{"formula": "amorphous Si-Ba-B-O (cation ratio Si:Ba:B = 74:15:11)", "xc": "r2SCAN+rVV10", "remark": "a learned potential made the glass", "density (d) [g cm⁻³]": 2.808, "modulus of elasticity [GPa]": 56.7, "mean cationic coordination number ⟨CN⟩": 4.42, "mean bond distance [Å]": 1.907, "formation energy E_f [eV per atom]": -3.00}
{"formula": "amorphous Hf42La30Ti19Y9 oxide", "xc": "r²SCAN", "remark": "a learned potential made the glass", "ε(0)": 21.9}
{"formula": "amorphous Si63Y25Ta12 oxide", "xc": "HSE06", "remark": "a learned potential made the glass", "calculated energy gap including band tails [eV]": 5.42}
{"formula": "amorphous In-Sn-Zr-O (cation ratio In:Sn:Zr = 56:25:19)", "xc": "r2SCAN+rVV10", "remark": "a learned potential made the glass", "density (d) [g cm⁻³]": 6.412, "modulus of elasticity [GPa]": 111, "mean cationic coordination number ⟨CN⟩": 5.77, "mean bond distance [Å]": 2.125, "formation energy E_f [eV per atom]": -2.15}